Computed values

formula	system	theory	remark	gas-phase electronic component of the free-energy barrier at 25 °C [kJ mol⁻¹]	continuum solvation term of the activation Gibbs energy ΔG‡ at 25 °C [kJ mol⁻¹]	contribution of the zero-point energy change to the free energy of activation at 25 °C [kJ mol⁻¹]	thermal enthalpy part of the Gibbs energy barrier at 25 °C [kJ mol⁻¹]	activation entropy term −TΔS‡ at 25 °C [kJ mol⁻¹]
Hf silicate Si-O scission by F⁻(aq) (cluster model Si(OH)$_{3}$-OHf(OH)$_{3}$)	3 extra explicit H2O, [etchant] = 1 M, associative pathway	ωB97M-V/SMD//B3LYP-D4	this method missed its lab check; the metal has fewer neighbors than in many solids, so may react far more easily than its film; the metal may hold too few waters; forms with a further bridge, which can be much lower, were left out	74.6	-11.0	-2.0	-0.9	2.5
aqueous cleavage of the Si-Si bond of SiH(OSiH3)2-SiH3 (a cluster model of silicon's native oxide) by F⁻	3 extra explicit H2O, [etchant] = 1 M, associative pathway	ωB97M-V/SMD//B3LYP-D4	this method missed its lab check; B3LYP-D4 and ωB97M-V disagree, so the saddle may be misplaced	-102.3	75.7	10.9	-4.8	69.2